{"compound": "Fe2Pd5Pt", "space_group": "I4/mmm, no. 139", "method": "rVV10", "remark": "doubtful: it includes the strain energy of another functional's geometry", "mixing energy relative to FePt3 and FePd3 in the Pm-3m structure [meV/atom]": -7.788}